* BiZnBa<sub>2</sub>Sb (Cmc2<sub>1</sub>): HSE06 + spin-orbit coupling thermopower of the undoped material at room temperature assuming DOS-proportional scattering -378 uV/K, thermopower of the undoped material at 600 K assuming DOS-proportional scattering -201 uV/K, thermopower of the undoped material at 900 K assuming DOS-proportional scattering -129 uV/K
* Cu3NbTe3Se (R3m): HSE06 + spin-orbit coupling thermopower of the undoped material at 900 K assuming DOS-proportional scattering 746 uV/K
* Si<sub>2</sub>Se (Cmcm): HSE06 + spin-orbit coupling thermopower of the undoped material at room temperature assuming DOS-proportional scattering 236 uV/K, thermopower of the undoped material at 600 K assuming DOS-proportional scattering 33 uV/K, thermopower of the undoped material at 900 K assuming DOS-proportional scattering -25 uV/K
* AlSmGe (I4<sub>1</sub>md): HSE thermopower of the undoped material at room temperature assuming DOS-proportional scattering 3 uV/K, thermopower of the undoped material at 600 K assuming DOS-proportional scattering 12 uV/K, thermopower of the undoped material at 900 K assuming DOS-proportional scattering 16 uV/K
* Au2SnF8 (P-1): r2SCAN + spin-orbit coupling (remark: The undoped crystal's own electrons and holes change the coefficient by 10 μV/K or more up to 10¹⁸ per cm³ at 900 K, and the second set's often at heavier doping and lower temperature too. Those values hang on the gap, and on giving electrons and holes the same relaxation time. r2SCAN usually makes a gap too narrow. HSE06 gives these bands a gap of 3.03 eV; The holes are so heavy that they may hop rather than move in bands, which the calculation assumes) thermopower of the undoped material at 900 K assuming DOS-proportional scattering -943 uV/K
* ordered Ba<sub>0.5</sub>Sr<sub>0.25</sub>Ca<sub>0.25</sub>Te (P2/m): r2SCAN + spin-orbit coupling thermopower of the undoped material at 900 K assuming DOS-proportional scattering -210 uV/K
* SnIn<sub>2</sub>S (I-42d): HSE06 + spin-orbit coupling thermopower of the undoped material at room temperature assuming DOS-proportional scattering -321 uV/K, thermopower of the undoped material at 600 K assuming DOS-proportional scattering -131 uV/K, thermopower of the undoped material at 900 K assuming DOS-proportional scattering -82 uV/K
* PrTlTe<sub>2</sub> (R-3m): r2SCAN + spin-orbit coupling (remark: The undoped crystal's own electrons and holes change the coefficient by 10 μV/K or more up to 10¹⁸ per cm³ at 900 K, and the second set's often at heavier doping and lower temperature too. Those values hang on the gap, and on giving electrons and holes the same relaxation time. r2SCAN usually makes a gap too narrow. In the DFT code and without spin-orbit coupling, HSE06 gives these bands a gap of 0.95 eV) thermopower of the undoped material at 600 K assuming DOS-proportional scattering 538 uV/K, thermopower of the undoped material at 900 K assuming DOS-proportional scattering 355 uV/K
* Mg<sub>2</sub>CaSb<sub>2</sub> (P-3m1): r2SCAN + spin-orbit coupling (remark: The undoped crystal's own electrons and holes change the coefficient by 10 μV/K or more up to 10¹⁸ per cm³ at 900 K, and the second set's often at heavier doping and lower temperature too. Those values hang on the gap, and on giving electrons and holes the same relaxation time. r2SCAN usually makes a gap too narrow. HSE06 gives these bands a gap of 1.14 eV) thermopower of the undoped material at 600 K assuming DOS-proportional scattering 507 uV/K, thermopower of the undoped material at 900 K assuming DOS-proportional scattering 276 uV/K
* Bi<sub>2</sub>Ca<sub>2</sub>O<sub>2</sub>Se<sub>3</sub> (C2/m): HSE06 + spin-orbit coupling thermopower of the undoped material at 600 K assuming DOS-proportional scattering 693 uV/K, thermopower of the undoped material at 900 K assuming DOS-proportional scattering 491 uV/K
* NaCuO2 (C2/m): r2SCAN + spin-orbit coupling (remark: The undoped crystal's own electrons and holes change the coefficient by 10 μV/K or more up to 10¹⁸ per cm³ at 600 K and up to 10¹⁹ at 900 K, and the second set's often at heavier doping and lower temperature too. Those values, of which some even have their sign reversed, hang on the gap, and on giving electrons and holes the same relaxation time. r2SCAN usually makes a gap too narrow. HSE06 gives these bands a gap of 2.52 eV) thermopower of the undoped material at 600 K assuming DOS-proportional scattering -707 uV/K, thermopower of the undoped material at 900 K assuming DOS-proportional scattering -474 uV/K
* ZnCa<sub>2</sub>P<sub>2</sub> (Cmc2<sub>1</sub>): r2SCAN + spin-orbit coupling thermopower of the undoped material at 600 K assuming DOS-proportional scattering -561 uV/K, thermopower of the undoped material at 900 K assuming DOS-proportional scattering -464 uV/K
* PtGeSeS<sub>2</sub> (C2/m): HSE06 + spin-orbit coupling thermopower of the undoped material at 900 K assuming DOS-proportional scattering -802 uV/K
* Ga<sub>2</sub>AgAsSe<sub>2</sub> (I-4m2): r2SCAN + spin-orbit coupling (remark: The undoped crystal's own electrons and holes change the coefficient by 10 μV/K or more up to 10¹⁹ per cm³ at 600 K and up to 10¹⁹ at 900 K, and the second set's often at heavier doping and lower temperature too. Those values, of which some even have their sign reversed, hang on the gap, and on giving electrons and holes the same relaxation time. r2SCAN usually makes a gap too narrow. HSE06 gives these bands a gap of 0.84 eV) thermopower of the undoped material at room temperature assuming DOS-proportional scattering -563 uV/K, thermopower of the undoped material at 600 K assuming DOS-proportional scattering -267 uV/K, thermopower of the undoped material at 900 K assuming DOS-proportional scattering -169 uV/K
* SnPdSe<sub>4</sub> (C2/m): HSE06 + spin-orbit coupling thermopower of the undoped material at room temperature assuming DOS-proportional scattering 519 uV/K, thermopower of the undoped material at 600 K assuming DOS-proportional scattering 283 uV/K, thermopower of the undoped material at 900 K assuming DOS-proportional scattering 202 uV/K
* Pt<sub>3</sub>Si (Pnma): r2SCAN + spin-orbit coupling (remark: The undoped crystal's own electrons and holes change the coefficient by 10 μV/K or more up to 10²¹ per cm³ at 300 K, up to 10²¹ at 600 K and up to 10²¹ at 900 K, and the second set's often at heavier doping and lower temperature too. Those values hang on the overlap, and on giving electrons and holes the same relaxation time) thermopower of the undoped material at room temperature assuming DOS-proportional scattering 6 uV/K, thermopower of the undoped material at 600 K assuming DOS-proportional scattering 2 uV/K, thermopower of the undoped material at 900 K assuming DOS-proportional scattering -2 uV/K
* rock-salt lead sulphide: r2SCAN + spin-orbit coupling (remark: The undoped crystal's own electrons and holes change the coefficient by 10 μV/K or more up to 10¹⁸ per cm³ at 300 K, up to 10¹⁹ at 600 K and up to 10¹⁹ at 900 K, and the second set's often at heavier doping and lower temperature too. Those values hang on the gap, and on giving electrons and holes the same relaxation time. r2SCAN usually makes a gap too narrow. HSE06 gives these bands a gap of 0.29 eV) thermopower of the undoped material at room temperature assuming DOS-proportional scattering 8 uV/K, thermopower of the undoped material at 600 K assuming DOS-proportional scattering 3 uV/K, thermopower of the undoped material at 900 K assuming DOS-proportional scattering -4 uV/K
* CdSb<sub>2</sub> (I4<sub>1</sub>22): HSE06 + spin-orbit coupling thermopower of the undoped material at room temperature assuming DOS-proportional scattering -409 uV/K, thermopower of the undoped material at 600 K assuming DOS-proportional scattering -306 uV/K, thermopower of the undoped material at 900 K assuming DOS-proportional scattering -222 uV/K
* SnAlAgS<sub>4</sub> (Imma): HSE06 + spin-orbit coupling thermopower of the undoped material at 900 K assuming DOS-proportional scattering -734 uV/K
* CrB-type zirconium monosilicide: r2SCAN + spin-orbit coupling (remark: The undoped crystal's own electrons and holes change the coefficient by 10 μV/K or more up to 10²¹ per cm³ at 300 K, up to 10²¹ at 600 K and up to 10²¹ at 900 K, and the second set's often at heavier doping and lower temperature too. Those values, of which some even have their sign reversed, hang on the overlap, and on giving electrons and holes the same relaxation time. HSE06 gives these bands no gap) thermopower of the undoped material at room temperature assuming DOS-proportional scattering -4 uV/K, thermopower of the undoped material at 600 K assuming DOS-proportional scattering -9 uV/K, thermopower of the undoped material at 900 K assuming DOS-proportional scattering -13 uV/K
* VSr<sub>2</sub>N<sub>3</sub> (C2/c): r2SCAN + spin-orbit coupling thermopower of the undoped material at 900 K assuming DOS-proportional scattering -791 uV/K
* HgAg<sub>2</sub>GeTe<sub>3</sub>S (Cm): HSE06 + spin-orbit coupling thermopower of the undoped material at room temperature assuming DOS-proportional scattering -809 uV/K, thermopower of the undoped material at 600 K assuming DOS-proportional scattering -466 uV/K, thermopower of the undoped material at 900 K assuming DOS-proportional scattering -327 uV/K
* pyrite-type palladium diarsenide: r2SCAN + spin-orbit coupling (remark: The undoped crystal's own electrons and holes change the coefficient by 10 μV/K or more up to 10²¹ per cm³ at 300 K, up to 10²¹ at 600 K and up to 10²¹ at 900 K, and the second set's often at heavier doping and lower temperature too. Those values hang on the overlap, and on giving electrons and holes the same relaxation time. r2SCAN can close a real gap. HSE06 gives these bands no gap) thermopower of the undoped material at room temperature assuming DOS-proportional scattering 16 uV/K, thermopower of the undoped material at 600 K assuming DOS-proportional scattering 14 uV/K, thermopower of the undoped material at 900 K assuming DOS-proportional scattering 8 uV/K
* In<sub>7</sub>Pt<sub>3</sub> (Im-3m): HSE06 + spin-orbit coupling thermopower of the undoped material at room temperature assuming DOS-proportional scattering -10 uV/K, thermopower of the undoped material at 600 K assuming DOS-proportional scattering -21 uV/K, thermopower of the undoped material at 900 K assuming DOS-proportional scattering -27 uV/K
* CaBi4S7 (Cm): HSE06 + spin-orbit coupling thermopower of the undoped material at 600 K assuming DOS-proportional scattering -637 uV/K, thermopower of the undoped material at 900 K assuming DOS-proportional scattering -524 uV/K
* proustite silver orthothioarsenite: HSE06 + spin-orbit coupling thermopower of the undoped material at 900 K assuming DOS-proportional scattering 684 uV/K